Computed values

r2SCAN+SOC + Boltzmann transport with a constant mean free path predicts that AuMg₃ in P6₃cm (structure optimized with r2SCAN) (remark: the same calculation in r2SCAN missed its lab check; a component's sign depends on the scattering that is assumed; may not be converged) has an ordinary Hall effect (OHE) coefficient in a weak a-axis magnetic field at 295 K (negative for electrons) of 1.53 ×10⁻¹⁰ m³/C, a low-field ordinary Hall coeff. (295 K, B ∥ c, n-type negative) of 1.64 ×10⁻¹⁰ m³/C and an ordinary R_H at 295 K (low-field limit, directional average, negative if electron-like) of 1.57 ×10⁻¹⁰ m³/C.